Calculated properties

r²SCAN run on tetragonal Mo4TaW5 in P4/mmm, No. 123, under biaxial strain of +3% in the (001) plane (remark: doubtful) finished: average DOS within approximately ±0.2 eV of the Fermi level = 0.482 states/eV per atom
r²SCAN run on CaAgGa3 in I4mm finished: formation enthalpy = -0.4 eV/atom
GW (G0W0@PBEsol) run on monoclinic As5Ga6P in C2, No. 5, uniaxially strained by +1% along [100] finished: calculated electronic band gap = 1.3 eV
GGA-PBEsol run on tetragonal CdGeRb2Se4 in I-4, No. 82, +1.5% shear, axes [100] and [001] finished: conduction-band effective mass = 0.27 m_e
GGA-PBEsol run on PdAuAgIn in F-43m finished: formation enthalpy = -0.3 eV/atom
HSE run on monoclinic Al4As10Ga2InSc3 in C2, No. 5 finished: formation enthalpy = -0.7 eV/atom
MVS run on monoclinic P3Sr in C2/m, No. 12, P = 3 GPa finished: optical reflectivity at a wavelength of 589 nm = 32.00 %, n(589 nm) = 3.518, extinction coefficient k at 589 nm = 0.529, n(193 nm) = 2.093, extinction coefficient k at 193 nm = 2.156
rVV10 run on monoclinic Br4GePb in C2/m, No. 12 finished: incompressibility = 20 GPa
SOGGA run on tetragonal Ca3LaPd4 in P4/mmm, No. 123 finished: formation enthalpy = -0.6 eV/atom
GW (G0W0@r2SCAN) run on rhombohedral As4B5Sb in R3m, No. 160 finished: calculated electronic band gap = 1.3 eV
WC run on Li2SrO2 in P-3m1 finished: conduction-band effective mass = 0.74 m_e
PBEsol+SOC run on rock salt CoO, +1.6% biaxial strain in (110), no Poisson relaxation (remark: not the ground state) finished: calculated electronic band gap = 0.0 eV
PET-OMAD-S (machine-learned potential) run on monoclinic HgPbS4Sn2 in P2/m, No. 10 (remark: without LO-TO splitting) finished: highest-frequency Γ mode without LO–TO splitting = 236 cm^-1
r²SCAN run on tetragonal LiRhSi2 in P4/nmm, No. 129 finished: average DOS within approximately ±0.2 eV of the Fermi level = 0.254 states/eV per atom
vdW-DF run on cubic Br6NbV in Fm-3m, No. 225 finished: average DOS within approximately ±0.2 eV of the Fermi level = 0.555 states/eV per atom, spin polarization around the Fermi energy = -90.11 %, maximum local spin moment = 2.659 μ_B
r²SCAN run on orthorhombic BrClK6O2 in Cmmm, No. 65 finished: conduction-band effective mass = 0.41 m_e